Calculated properties

crystal  method  calculated band-gap energy [eV]  measured
γ′-Ni$_{3}$Al  r²SCAN  0.0  band gap = 0 eV (Cu3Au type, a metal, no gap)